First-principles data

tetragonal La3AuGa2 [No. 123] | DFT (r2SCAN) | formation energy: -0.68 eV atom⁻¹
tetragonal Pd5CuZn4 [No. 123] | DFT (r2SCAN) | formation energy: -0.52 eV atom⁻¹
rhombohedral Sn3Sb4 [No. 166] | r2SCAN+rVV10 | formation energy: 0.01 eV atom⁻¹
orthorhombic Pd2PtCu4 [No. 71] | DFT (r2SCAN) | formation energy: -0.04 eV atom⁻¹
cubic Sc6Pt13In4 [No. 229] | DFT (r2SCAN) | formation energy: -0.94 eV atom⁻¹
hexagonal Ca5Ir19Si12 [No. 189] | DFT (r2SCAN) | formation energy: -0.89 eV atom⁻¹
triclinic C10H6CrO5 [No. 2] | r2SCAN+rVV10 | formation energy: -0.44 eV atom⁻¹
monoclinic CeCr4Am3O12 [No. 6] | r2SCAN+U | formation energy: -2.97 eV atom⁻¹
tetragonal CrMn2Rh [No. 123] | DFT (r2SCAN) | formation energy: -0.29 eV atom⁻¹
triclinic C13H16AgClN2 [No. 2] | r2SCAN+rVV10 | formation energy: -0.09 eV atom⁻¹
orthorhombic K4RaCl6 [No. 63] | r2SCAN+rVV10 | formation energy: -2.44 eV atom⁻¹
orthorhombic LaWC2 [No. 62] | DFT (r2SCAN) | formation energy: -0.20 eV atom⁻¹
monoclinic Cm3SiS6Cl [No. 4] | DFT (r2SCAN) | formation energy: -1.90 eV atom⁻¹
orthorhombic Ag3Au2Sn [No. 70] | DFT (r2SCAN) | formation energy: -0.03 eV atom⁻¹
hexagonal Zr3NiPtAuZn3 [No. 174] | DFT (r2SCAN) | formation energy: -0.64 eV atom⁻¹
orthorhombic Y2PtGe6 [No. 64] | DFT (r2SCAN) | formation energy: -0.66 eV atom⁻¹
monoclinic K3NaV2Cl9 [No. 12] | r2SCAN+U+rVV10 | formation energy: -1.89 eV atom⁻¹
Ba3Sr4(BO3)3F5 [P63mc] | DFT (r2SCAN) | formation energy: -3.43 eV atom⁻¹
tetragonal La4Cu2O [No. 139] | DFT (r2SCAN) | formation energy: -0.93 eV atom⁻¹
rhombohedral SrNiGe2 [No. 166] | DFT (r2SCAN) | formation energy: -0.53 eV atom⁻¹
HfFePt2 [I4/mmm] | DFT (r2SCAN) | formation energy: -0.83 eV atom⁻¹
cubic ZrCoZnIn [No. 216] | DFT (r2SCAN) | formation energy: -0.21 eV atom⁻¹
HoPt2 [Fd-3m] | DFT (r2SCAN) | formation energy: -1.21 eV atom⁻¹
trigonal Ni2PdTe6 [No. 162] | r2SCAN+rVV10 | formation energy: -0.28 eV atom⁻¹